{"compound": "clean Co(0001)", "system": "F atom (bonded to 3 Co of the surface; one of 2 alike) of reacted F2 (split into 2 × F (on Co)), surface coverage 1.19 nm⁻²", "method": "r²SCAN on r²SCAN+rVV10 geometries", "remark": "other products may be lower", "ground-state q_Bader(F) [e]": -0.69, "QTAIM charge of F in the presence of the core hole, including the hole's charge [e]": -0.05, "screening electrons gained by the adsorbate with the core hole (Bader count, which overstates charge transfer)": 0.38}
{"compound": "H-covered Ru(0001) (θ = 1 ML, fcc sites)", "system": "F atom (bonded to Ru of the surface) of adsorbed atomic F, surface coverage 0.99 nm⁻²", "method": "r²SCAN on r²SCAN+rVV10 geometries", "remark": "at best metastable, as a reacted form is lower", "ground-state q_Bader(F) [e]": -0.62, "QTAIM charge of F in the presence of the core hole, including the hole's charge [e]": -0.02, "screening electrons gained by the adsorbate with the core hole (Bader count, which overstates charge transfer)": 0.40}
{"compound": "monoclinic ZrO2", "system": "fluorine–aluminum complex (FO–AlZr), charge 0, on the O site with 3 Zr at 2.05 to 2.16 Å, atom: F with 2 Zr at 2.20 to 2.27 Å, 1 Al at 2.36 Å and 5 O at 2.61 to 2.80 Å, part of the defect", "method": "r2SCAN meta-GGA", "F Bader charge q (ground state) [e]": -0.82}
{"compound": "ordered Hf0.5Zr0.5O2", "space_group": "Pc, No. 7", "system": "vacancy–fluorine complex (VO–FO), polar orthorhombic phase, Hf and Zr in alternate (001) planes, charge +1, on the O site with 2 Hf at 2.12 to 2.24 Å and 2 Zr at 2.15 to 2.26 Å and the O site with 2 Hf at 2.04 to 2.13 Å and 1 Zr at 2.17 Å, atom: F with 2 Hf at 2.15 to 2.28 Å, 1 Zr at 2.31 Å and 5 O at 2.49 to 2.71 Å, part of the defect", "method": "r2SCAN meta-GGA", "F Bader charge q (ground state) [e]": -0.81}
{"compound": "bare C54-TiSi2(001)", "system": "F atom (bonded to C; F-C 1.30 Å) of intact adsorbed hexafluorobutadiene, coverage 0.64 per nm²", "method": "r²SCAN on r²SCAN+rVV10 geometries", "remark": "the thin slab distorts; the surface is metastable, as it has a lower form; at best metastable, as a reacted form is lower", "ground-state q_Bader(F) [e]": -0.64}
{"compound": "bare NiSi(010), in the setting Pnma, whose b is the shortest axis", "system": "F atom (in C4F6, which has no bond to the surface; bonded to C; F-C 1.30 Å; one of 2 alike) of reacted octafluorocyclobutane (split into C4F6 (with no bond to the surface) and 2 × F (on Si)), coverage 0.89 per nm²", "method": "r²SCAN on r²SCAN+rVV10 geometries", "remark": "the thin slab distorts; the surface is metastable, as it has a lower form; other products may be lower; a charge-transfer final state, so the main line may lie higher", "QTAIM charge of F in the presence of the core hole, including the hole's charge [e]": 0.02, "screening electrons gained by the adsorbate with the core hole (Bader count, which overstates charge transfer)": 0.48}
{"compound": "hydroxylated m-HfO2(-111) slab with 2.3 singly coordinated and 2.3 bridge-bonded OH groups per nm² of surface", "system": "F atom (in F4HMoO; bonded to Mo, and to Hf of the surface; one of 2 alike) of the adsorbed product of the step O-MoF5* + H2O → O-MoF4(OH)* + HF (earlier: MoF6 binds at O-H and loses F as HF), surface coverage 0.76 nm⁻²", "method": "r²SCAN on r²SCAN+rVV10 geometries", "remark": "the product may have lower forms", "ground-state q_Bader(F) [e]": -0.73, "QTAIM charge of F in the presence of the core hole, including the hole's charge [e]": -0.03, "screening electrons gained by the adsorbate with the core hole (Bader count, which overstates charge transfer)": 0.22, "difference between the highest and lowest initial-state F 1s shifts of like atoms [eV]": 0.13}
{"compound": "amorphous SiO2 bearing 4.1 OH groups per square nanometer", "system": "F atom (bonded to B; accepting 2 H bonds from O) of intact adsorbed BF3, surface coverage 0.69 nm⁻²", "method": "r²SCAN on r²SCAN+rVV10 geometries", "remark": "one small patch, and a learned potential made the glass; the surface is metastable, as it has a lower form; at best metastable, as a reacted form is lower", "ground-state q_Bader(F) [e]": -0.85, "QTAIM charge of F in the presence of the core hole, including the hole's charge [e]": -0.03, "screening electrons gained by the adsorbate with the core hole (Bader count, which overstates charge transfer)": 0.11}
{"compound": "Cu", "space_group": "Fm-3m, No. 225", "system": "cleavage along a (111) plane decorated with F interstitials, fluorine sheet concentration 4.52/nm², equivalent to 1 in every 4 primitive planar cells, neutral supercell, to be split at an interlayer distance of 2.06 Å, F in the still intact crystal", "method": "r2SCAN meta-GGA", "Bader charge on F [e]": -0.79, "minimum F-Cu distance [angstrom]": 2.069, "expansion perpendicular to the sheet [angstrom]": 0.65}
{"compound": "anatase TiO2", "space_group": "I41/amd", "system": "F on O's site next to N on O's site, charge 0, atom: F with 3 Ti at 2.03 to 2.23 Å, 1 O at 2.47 Å and 1 N at 2.53 Å, part of the defect", "method": "r2SCAN meta-GGA", "F Bader charge q (ground state) [e]": -0.78}
{"compound": "Al", "space_group": "Fm-3m", "system": "F off-centre on a vacant Al site, 108-site supercell", "method": "r2SCAN meta-GGA", "Bader charge on F [e]": -1.05, "minimum F-Al distance [angstrom]": 1.95, "offset Δr(F) from the lattice site [angstrom]": 1.54, "number of atoms in the first coordination shell around F": 3, "relaxation volume ΔV_rel [Å³]": 2.5, "minimum principal value of the elastic dipole tensor P_ij [eV]": -1.5}
{"compound": "clean Mo(110)", "system": "F atom (in F5W; bonded to W) of the adsorbed product of the step WF6 → WF5* + F*, surface coverage 0.89 nm⁻²", "method": "r²SCAN on r²SCAN+rVV10 geometries", "remark": "the product may have lower forms", "ground-state q_Bader(F) [e]": -0.63}
{"compound": "Rh", "space_group": "Fm-3m, No. 225", "system": "F interstitial at the (111) CTB", "method": "r2SCAN meta-GGA", "Bader charge of F at the lowest-energy site in the fault [e]": -0.66, "shortest interatomic distance from F at its lowest-energy position in the fault [angstrom]": 1.995, "fluorine Bader net charge away from the fault (bulk-like site) [e]": -0.66, "distance between F and its closest neighboring atom, far from the fault [angstrom]": 1.992, "defect relaxation volume away from the fault, in the bulk-like region [Å³]": 14.8}
{"compound": "bare TiN(100)", "system": "F atom (bonded to B, and to Ti of the surface; one of 2 alike) of intact adsorbed BF3, coverage 0.86 per nm²", "method": "r²SCAN on r²SCAN+rVV10 geometries", "ground-state q_Bader(F) [e]": -0.84, "QTAIM charge of F in the presence of the core hole, including the hole's charge [e]": -0.06, "screening electrons gained by the adsorbate with the core hole (Bader count, which overstates charge transfer)": 0.26}
{"compound": "clean AlN(10-10)", "system": "F atom (in F3Si; bonded to Si, and to Al of the surface) of reacted SiF4 (split into F3Si (on Al and N) and F (on Al)), surface coverage 1.08 nm⁻²", "method": "r²SCAN on r²SCAN+rVV10 geometries", "remark": "other products may be lower", "ground-state q_Bader(F) [e]": -0.90, "QTAIM charge of F in the presence of the core hole, including the hole's charge [e]": -0.09, "screening electrons gained by the adsorbate with the core hole (Bader count, which overstates charge transfer)": 0.16}
{"compound": "amorphous Al2O3 bearing 7.2 OH groups per square nanometer", "system": "F atom (in a molecule with no bond to the surface; bonded to S; F-S 1.57 Å) of intact adsorbed SF4, surface coverage 0.90 nm⁻²", "method": "r²SCAN on r²SCAN+rVV10 geometries", "remark": "one small patch, and a learned potential made the glass; the surface is metastable, as it has a lower form; partly dissociated, with a bond stretched by over 18%; at best metastable, as a reacted form is lower; less sure, as electrons probably drifted into a level that the hole pulls down", "QTAIM charge of F in the presence of the core hole, including the hole's charge [e]": 0.04, "screening electrons gained by the adsorbate with the core hole (Bader count, which overstates charge transfer)": 0.24}
{"compound": "clean Ir(111)", "system": "F atom (bonded to C; one of 3 alike) of intact adsorbed CF3, surface coverage 0.98 nm⁻²", "method": "r²SCAN on r²SCAN+rVV10 geometries", "ground-state q_Bader(F) [e]": -0.67, "QTAIM charge of F in the presence of the core hole, including the hole's charge [e]": 0.03, "screening electrons gained by the adsorbate with the core hole (Bader count, which overstates charge transfer)": 0.44}
{"compound": "NH2/NH-terminated a-Si3N4 (4.3 NH2 nm⁻², 4.3 NH nm⁻²)", "system": "F atom (bonded to Si of the surface; F-surface Si 1.65 Å) of reacted XeF2 (split into Xe (with no bond to the surface) and 2 × F (on Si)), surface coverage 0.86 nm⁻²", "method": "r²SCAN on r²SCAN+rVV10 geometries", "remark": "one small patch, and a learned potential made the glass; the surface is metastable, as it has a lower form; other products may be lower", "ground-state q_Bader(F) [e]": -0.87, "QTAIM charge of F in the presence of the core hole, including the hole's charge [e]": -0.06, "screening electrons gained by the adsorbate with the core hole (Bader count, which overstates charge transfer)": 0.18}
{"compound": "amorphous InGaZnO4 with 6.9 OH per nm²", "system": "F atom (bonded to C; one of 2 alike) of intact adsorbed CF2, coverage 0.86 per nm²", "method": "r²SCAN on r²SCAN+rVV10 geometries", "remark": "one small patch, and a learned potential made the glass; the surface is metastable, as it has a lower form; a bond of the surface opens", "ground-state q_Bader(F) [e]": -0.68, "QTAIM charge of F in the presence of the core hole, including the hole's charge [e]": 0.05, "screening electrons gained by the adsorbate with the core hole (Bader count, which overstates charge transfer)": 0.35, "difference between the highest and lowest initial-state F 1s shifts of like atoms [eV]": 0.11}
{"compound": "Ni3Al", "space_group": "Pm-3m, No. 221", "system": "fluorine interstitial defect (F_i), F at its preferred site, with 1 Al and 3 Ni in its coordination shell", "method": "r2SCAN meta-GGA", "remark": "run without spin, though r2SCAN would give the crystal moments", "Bader charge on F [e]": -0.83, "F Bader volume [Å³]": 7.8}
{"compound": "W", "space_group": "Im-3m, No. 229", "system": "F interstitial at the (112) CTB", "method": "r2SCAN meta-GGA", "Bader charge of F at the lowest-energy site in the fault [e]": -0.85, "shortest interatomic distance from F at its lowest-energy position in the fault [angstrom]": 2.082, "fluorine Bader net charge away from the fault (bulk-like site) [e]": -0.84, "distance between F and its closest neighboring atom, far from the fault [angstrom]": 2.014, "defect relaxation volume away from the fault, in the bulk-like region [Å³]": 11.1}
{"compound": "4H-SiC", "system": "fluorine interstitial defect (F_i), 4H polytype, charge +1, atom: F with 1 C at 1.50 Å and 1 Si at 1.68 Å, part of the defect", "method": "r2SCAN meta-GGA", "F Bader charge q (ground state) [e]": -0.80}
{"compound": "wurtzite BeO", "space_group": "P63mc, No. 186", "system": "vacancy–fluorine complex (VO–FO), charge +1, atom: F with 4 Be at 1.75 to 2.09 Å, part of the defect", "method": "r2SCAN meta-GGA", "F Bader charge q (ground state) [e]": -0.95}
{"compound": "Si(100)-(2×1) with the dangling bond of every dimer atom saturated by one Cl", "system": "F atom (in CF2; bonded to C; one of 2 alike) of reacted CF2 (inserted into a surface Si-Si bond), surface coverage 0.85 nm⁻²", "method": "r²SCAN on r²SCAN+rVV10 geometries", "remark": "other products may be lower", "ground-state q_Bader(F) [e]": -0.66, "QTAIM charge of F in the presence of the core hole, including the hole's charge [e]": 0.04, "screening electrons gained by the adsorbate with the core hole (Bader count, which overstates charge transfer)": 0.37}
{"compound": "WSi2", "space_group": "I4/mmm, No. 139", "system": "fluorine on the silicon sublattice at the (110) stacking fault, R = 1/4[1-11]", "method": "r2SCAN meta-GGA", "fluorine Bader net charge at the nearest site to the fault plane [e]": -0.89, "d_NN(F), site closest to fault plane [angstrom]": 1.879, "fluorine Bader net charge away from the fault (bulk-like site) [e]": -0.79, "distance between F and its closest neighboring atom, far from the fault [angstrom]": 2.128, "defect relaxation volume away from the fault, in the bulk-like region [Å³]": 1.7}
{"compound": "Ti", "space_group": "P63/mmc, No. 194", "system": "vacancy-trapped fluorine, F coordinated by 5 Ti", "method": "r2SCAN meta-GGA", "Bader charge on F [e]": -0.89, "F Bader volume [Å³]": 10.0}
{"compound": "alpha-CaF2", "system": "hydrogen interstitial defect (H_i), charge -1, atom: F with 4 Ca at 2.25 to 2.34 Å, 2.5 Å from the defect", "method": "r2SCAN meta-GGA", "F Bader charge q (ground state) [e]": -0.85, "Bader charge difference Δq of F (defective minus pristine crystal) [e]": 0.00}
{"compound": "bixbyite In2O3", "space_group": "Ia-3, No. 206", "system": "magnesium–fluorine complex (MgIn–FO), charge 0, on the In site with 6 O at 2.18 Å, atom: F with 1 Mg at 2.17 Å, 3 In at 2.23 to 2.40 Å and 3 O at 2.71 to 2.78 Å, part of the defect", "method": "r2SCAN meta-GGA", "F Bader charge q (ground state) [e]": -0.83}
{"compound": "NbAl3", "space_group": "I4/mmm, No. 139", "system": "F_i migration, highest-energy transition state of (001) in-plane migration, F neighboring 2 Al", "method": "r2SCAN meta-GGA", "Bader charge on F [e]": -1.05, "F Bader volume [Å³]": 9.8}
{"compound": "TaN(100) (cubic, clean, distorted)", "system": "F atom (in F6Mo; bonded to Mo; one of 2 alike) of reacted MoF6 (split into F5Mo (on N and Ta) and F (on Ta)), surface coverage 0.65 nm⁻²", "method": "r²SCAN on r²SCAN+rVV10 geometries", "remark": "the thin slab distorts; the surface is metastable, as it has a lower form; other products may be lower", "ground-state q_Bader(F) [e]": -0.60, "QTAIM charge of F in the presence of the core hole, including the hole's charge [e]": 0.02, "screening electrons gained by the adsorbate with the core hole (Bader count, which overstates charge transfer)": 0.71}
{"compound": "wurtzite GaN", "system": "fluorine–aluminum complex (FN–AlGa), charge +2, atom: F with 1 Al at 1.88 Å and 3 Ga at 2.31 to 2.41 Å, part of the defect", "method": "r2SCAN meta-GGA", "F Bader charge q (ground state) [e]": -0.89}
{"compound": "clean RuAl(110)", "system": "F atom (bonded to Ti, and to Ru of the surface) of intact adsorbed TiF4, surface coverage 1.00 nm⁻²", "method": "r²SCAN on r²SCAN+rVV10 geometries", "ground-state q_Bader(F) [e]": -0.67, "QTAIM charge of F in the presence of the core hole, including the hole's charge [e]": -0.02, "screening electrons gained by the adsorbate with the core hole (Bader count, which overstates charge transfer)": 0.54}